Our DFT code (r2SCAN) gives cubic GaN, doped with 10^16.5 cm⁻³ Mg, grown at 1400 °C with anion share 1 and 10^0 bar of hydrogen, annealed at 800 °C (remark: hydrogen from H2 or its compound with the anion, whichever gives it the lower chemical potential) a Fermi level at 300 K of 0.211 eV and an acceptor level of 0.127 eV.
VASP (PBEsol) predicts that gallium-doped GeO2 with a dopant concentration of 10^15.2 cm⁻³, annealed at 750 °C after growth at 800 °C, an anion share of 1 and a hydrogen partial pressure of 10^−1 bar (remark: hydrogen from H2 or its compound with the anion, whichever gives it the lower chemical potential) has a Fermi level at 300 K of 0.263 eV, an acceptor level of 0.112 eV and a supersaturation of -1.71 eV.
Our DFT code (r2SCAN) gives lithium-doped ZnO with a dopant concentration of 10^19 cm⁻³, annealed at 1100 °C after growth at 1300 °C, an anion share of 1 and a hydrogen partial pressure of 10^0 bar (remark: hydrogen from H2 or its compound with the anion, whichever gives it the lower chemical potential) a Fermi level at 300 K of 0.130 eV, an acceptor level of 0.234 eV, a log10 of the solubility per cm³ of 21.21 and a supersaturation of -1.27 eV.